| Formula | Case | Functional | Remark | log10 of the net turnover frequency in s⁻¹ at 150 °C, neglecting competing reactions | log10 of the net turnover frequency in s⁻¹ at 250 °C, neglecting competing reactions | log10 of the net turnover frequency in s⁻¹ at 350 °C, neglecting competing reactions | log10 of the net turnover frequency in s⁻¹ at 450 °C, neglecting competing reactions |
|---|---|---|---|---|---|---|---|
| amorphous SiO2 with 4.1 OH/nm² | reaction CoCp(CO)2 → Co(C5H5)(CO)* + CO (CoCp(CO)2 = dicarbonyl(cyclopentadienyl)cobalt), at a gas pressure of 10 Pa, in a 1.45 nm² simulation cell | transition-state theory on optB88-vdW//r²SCAN+rVV10 | r2SCAN+rVV10 missed its lab check on sticking probabilities; one patch of a glass that a learned potential made; the slab has a lower form; with estimated vibrations | -14.5 | -11.7 | -9.9 | -8.5 |
| a-Si3N4 with 4.3 NH2/nm² and 4.3 NH/nm² | reaction N-H* + Mo(NtBu)2(NMe2)2 → N-Mo(NtBu)(NHtBu)(NMe2)2* (Mo(NtBu)2(NMe2)2 = bis(tert-butylimido)bis(dimethylamido)molybdenum), at a gas pressure of 10 Pa, in a 2.33 nm² simulation cell | transition-state theory on HSE06-D3(BJ)//r²SCAN+rVV10 | r2SCAN+rVV10 missed its lab check on sticking probabilities; a lower path may exist; its edge-sharing tetrahedra may be unusually reactive; one patch of a glass that a learned potential made; the product can fall back, so it assumes a further step that takes 1 s; the slab has a lower form; with estimated vibrations | -10.1 | -11.5 | -12.6 | -13.3 |